Computed values

α-cristobalite SiO2(101) with a trimethylsiloxy grafting density of 2.4 nm⁻² and 2.4 OH groups per nm², band of the rock of CH3 bonded to Si (mixed with the Si-C stretch of CH3 bonded to Si; the 3rd highest in wavenumber of 3 such; one mode per cell) at the reacting site before the step O-H* + HfCl4 → O-HfCl3* + HCl, 1.6 nm² cell by DFT-PBEsol (remark: not checked against measurements; one of several forms of this termination; rough, from few k-points) => infrared intensity (per cell, summed over both in-plane directions) 24 km/mol